DFT results

## Cu3 K4 O6 (C2/m)
r2SCAN results
calculated density: 3.33 g cm⁻³
E_compound − E_competing phases: 5 meV per atom
E_coh per atom: 3.67 eV/atom
density of states at the Fermi level: 0.21 per eV per atom

## As1 La2 O2 (C2/m)
HSE06 results
computed bandgap energy: 0.38 eV